Calculated properties

compound & symmetry & system & method & remark & surface energy γ [J m-2] \\
\hline
kesterite-type copper magnesium tin sulfide & - & (112) facet & r²SCAN+rVV10 & may be polar & 0.70 \\
TaNb4C4 & I4/m & (001) surface & r²SCAN+rVV10 & - & 2.17 \\
elpasolite K2NaCrF6 & - & (110) facet & r²SCAN+U & - & 0.54 \\
NbVGeC & P-3m1 & (10-10) facet & r²SCAN & - & 1.80 \\
NiSn(BO3)2 & R-3 & (10-14) surface & r²SCAN+U & - & 1.05 \\
Co8N & Fm-3m & (331) facet & r²SCAN & - & 2.29 \\
AgInSiTe4 & I-4 & (101) facet & r²SCAN+rVV10 & may be polar & 0.47 \\
Zr3GeSi & Cmmm & (120) facet & r²SCAN & - & 2.01 \\
Ti3Mn & Fm-3m & (331) surface & r²SCAN & - & 2.03 \\
MnOs & Pm-3m & (210) facet & r²SCAN & - & 2.99 \\
Hf3OsCu2 & P-3m1 & (10-11) facet & r²SCAN & - & 2.10 \\
ZnBeS2 & R3m & (01-18) surface & r²SCAN & - & 0.55 \\
As16S17 & P2 & (210) facet & r²SCAN+rVV10 & - & 0.16 \\
LiSrCd4 & P6/mmm & (10-12) facet & r²SCAN & - & 0.62 \\
PtInGe & P4/nmm & (201) facet & r²SCAN+rVV10 & - & 1.11 \\
Sn3Se3S & P2_1/m & (100) facet & r²SCAN+rVV10 & - & 0.26 \\